First-principles data

Calculations on V2MoPt in P4/mmm with r²SCAN yield an average V Bader charge of 1.00 e, an average Mo Bader charge of -0.27 e and an average Pt Bader charge of -1.74 e.
With r²SCAN+rVV10, we obtain for Ho2Sb5 in P21/m an average Ho Bader charge of 1.58 e and an average Sb Bader charge of -0.63 e.
Calculations on gadolinium niobate in P2/c with r²SCAN yield an average Gd Bader charge of 2.23 e, an average Nb Bader charge of 2.82 e and an average O Bader charge of -1.26 e.
Calculations on Cu3Sb(PO4)4 in Pm with r²SCAN yield an average Cu Bader charge of 1.41 e, an average Sb Bader charge of 3.15 e, an average P Bader charge of 3.86 e and an average O Bader charge of -1.43 e.
With r²SCAN, we obtain for ZrTi2PtN in P4/mmm an average Zr Bader charge of 1.75 e, an average Ti Bader charge of 1.46 e, an average Pt Bader charge of -2.65 e and an average N Bader charge of -2.02 e.
Calculations on Ag2CrO5 in C2/c with r²SCAN yield an average Ag Bader charge of 1.07 e, an average Cr Bader charge of 2.18 e and an average O Bader charge of -0.87 e.
With r²SCAN+rVV10, we obtain for MgPTe3 in C2/m an average Mg Bader charge of 1.63 e, an average P Bader charge of -0.16 e and an average Te Bader charge of -0.49 e.
Calculations on TaNb5Ru6 in Cmmm with r²SCAN yield an average Ta Bader charge of 1.27 e, an average Nb Bader charge of 1.12 e and an average Ru Bader charge of -1.14 e.
With r²SCAN, we obtain for CrRh6Zn in P4/mmm an average Cr Bader charge of 1.05 e, an average Rh Bader charge of -0.26 e and an average Zn Bader charge of 0.52 e.
With r²SCAN, we obtain for Ti3Ni2Cu in Cmmm an average Ti Bader charge of 1.27 e, an average Ni Bader charge of -1.38 e and an average Cu Bader charge of -1.04 e.
Calculations on Ba9PdPt3 in P21/m with r²SCAN yield an average Ba Bader charge of 0.84 e, an average Pd Bader charge of -1.74 e and an average Pt Bader charge of -1.95 e.
With r²SCAN, we obtain for DyCuSn in P63mc an average Dy Bader charge of 1.51 e, an average Cu Bader charge of -0.61 e and an average Sn Bader charge of -0.91 e.
Calculations on BaAl4Se7 in Pmn21 with r²SCAN+rVV10 yield an average Ba Bader charge of 1.57 e, an average Al Bader charge of 2.23 e and an average Se Bader charge of -1.50 e.
Calculations on CsDySiS4 in P212121 with r²SCAN+rVV10 yield an average Cs Bader charge of 0.84 e, an average Dy Bader charge of 1.99 e, an average Si Bader charge of 2.71 e and an average S Bader charge of -1.38 e.
With r²SCAN, we obtain for Co25Al4 in I-43m an average Co Bader charge of -0.30 e and an average Al Bader charge of 1.89 e.
With r²SCAN, we obtain for Pt2TiSi in Cmcm an average Pt Bader charge of -1.28 e, an average Ti Bader charge of 1.59 e and an average Si Bader charge of 0.97 e.